DFT results

formula, space group, theory, result
InYFr₂Cl₆, Fm-3m, r2SCAN+SOC, valence spin splitting 0.00 meV; valence spin splitting coefficient α 0.00 eV Å; conduction spin splitting 0.00 meV; conduction spin splitting coefficient α 0.00 eV Å
BeHI, Cmc21, r2SCAN+SOC, valence spin splitting 39 meV; conduction spin splitting 6 meV; conduction spin splitting coefficient α 0.21 eV Å
SrO₃, Aea2, r2SCAN+SOC, valence spin splitting 0.00 meV; conduction spin splitting 0.00 meV
BiReO4(OH)2, P1, r2SCAN+SOC, valence spin splitting 28 meV; conduction spin splitting 200 meV; conduction spin splitting coefficient α 0.95 eV Å